m-Hf0.5Zr0.5O2 (001) slab in vacuum (P21/c, 6 cation layers), 2 H2O adsorbed on each side of the slab per 27 Å² cell, alternating Hf and Zr cation planes; r²SCAN+rVV10 (remark: the same calculation in HSE06 missed its lab check; sensitive to the arrangement of H; the k-mesh can miss a band edge); ionization energy (IE) from the bulk VBM to the higher of the two faces' vacuum levels: 6.46 eV; ionisation energy I from bulk Ev at the face with lower E_vac: 6.21 eV
m-ZrO2 (111) slab in vacuum (P21/c, 2 cation layers), 4 H2O adsorbed on each surface per 49 Å² cell; HSE06 on r²SCAN+rVV10 geometries (remark: not checked against measurements; sensitive to the arrangement of H; the k-mesh can miss a band edge); ionisation energy (mean of both faces): 7.25 eV; electron affinity E_vac − EC (avg. of both sides): 1.52 eV; theoretical band gap (counting any surface states): 5.7 eV